First-principles data

Within r2SCAN+rVV10, the clean Mo(110) surface after uptake of 1.2 S atoms/nm² (surface area of 0.84 nm² per cell) (remark: from a provisional projection) is found to have a pre-modification mean ICOHP of the Mo-Mo back bonds that survive, at surface Mo that becomes bonded to 1 added S of -2.27 eV and a back-bond strength as mean ICOHP after modification, intact Mo–Mo bonds of surface Mo bonded to 1 added S of -2.09 eV.